1. VCoAs in P4/nmm: N12 atomic volume 12.5 Å^3/atom
2. In2Al4P3As3 in P3m1, no. 156, +1% (0001) biaxial strain: DFT-PBEsol atomic volume 23.6 Å^3/atom
3. Cd3ZnS3Te in Pm, no. 6, -1% (010) biaxial strain: DFT-HSE06 atomic volume 26.0 Å^3/atom
4. MgLi2SiTe4 in I-42m, no. 121, uniaxial strain ε = -2% along [100]: DFT (LDA) atomic volume 28.6 Å^3/atom